First-principles data

Ag2Mg2CS [P4mm]; DFT-PBEsol; min. optical phonon freq. at Γ (imag. as negative) -74.97 cm⁻¹
Sn₃PbO₄ [Cm], at 2 GPa; r2SCAN+rVV10; mean atomic volume 16.9 Å3/atom